Simulation summary

With PBE, we obtain for ordered Bi2Se0.75S0.25 (P3m1, #156) (+2.4% strain applied along the [0001] axis) an electronic DOS in a window of about ±0.4 eV centered on the Fermi energy of 0.416 states/eV per atom and a uniaxial normal stress (compression negative) of 0.803 GPa.
Calculations on MgTi2O4 (Fd-3m, #227) ((001)-plane biaxial strain: -0.8%) with PBEsol yield an electronic DOS in a window of about ±0.4 eV centered on the Fermi energy of 0.564 states/eV per atom, a strain energy Es of 0.972 meV/atom and a mean biaxial stress (tension positive) of -1.651 GPa.
Calculations on MnVO4 (Pmn2_1, #31) (+6.75% shear deformation between [100] and [001]) with r2SCAN yield an electronic DOS in a window of about ±0.4 eV centered on the Fermi energy of 0.232 states/eV per atom, a spin polarization near the Fermi level of 99.70 % and a highest spin magnetic moment among all atomic sites of 2.942 Bohr magnetons.
With PBE, we obtain for ReMoO6 (Cmmm, #65) (remark: doubtful) an electronic DOS in a window of about ±0.4 eV centered on the Fermi energy of 0.223 states/eV per atom.
Calculations on Sn3Si4C5Ge2 (Cm, #8) (at a pressure of 1.5 GPa) with SCAN yield an electronic DOS in a window of about ±0.4 eV centered on the Fermi energy of 0.161 states/eV per atom.
With PBEsol, we obtain for NbZrTi2O8 (I-4m2, #119) an electronic DOS in a window of about ±0.4 eV centered on the Fermi energy of 0.254 states/eV per atom, a spin polarization near the Fermi level of 24.42 % and a highest spin magnetic moment among all atomic sites of 0.446 Bohr magnetons.
Calculations on CoNi4Si10 (C2/m, #12) (+1.5% strain applied along the [010] axis) with PBE yield an electronic DOS in a window of about ±0.4 eV centered on the Fermi energy of 0.240 states/eV per atom, a strain energy Es of 1.645 meV/atom and a uniaxial normal stress (compression negative) of 2.526 GPa.
With PBE, we obtain for VCoSi (Pnma, #62) an electronic DOS in a window of about ±0.4 eV centered on the Fermi energy of 0.788 states/eV per atom.